DFT results

one-shot HSE06 on r2SCAN+rVV10 orbitals and geometries run on freestanding ZrO2 membrane with (010) faces and 6 cation layers, derived from the polar oIII polymorph (Pca2_1), polar axis c, with 2 HF taken up on each face per 27 Å² cell (remark: not checked against measurements; the bare film is only metastable; sensitive to the arrangement of H) finished: ionisation energy minus that of the adsorbate-free film (taken from the bulk valence band edge, mean of both sides) = 0.26 eV
r2SCAN+rVV10 run on t-Hf0.5Zr0.5O2 (101) slab in vacuum (P42/nmc, 3 cation layers), indexed on a 3.6 × 3.6 × 5.2 Å cell, Hf and Zr in alternate planes, with 4 H2O taken up on each face per 45 Å² cell (remark: not checked against measurements; the bare film is only metastable; it may have no barrier to the lower form; sensitive to the arrangement of H; only metastable) finished: ionisation energy minus that of the adsorbate-free film (taken from the bulk valence band edge, mean of both sides) = -1.81 eV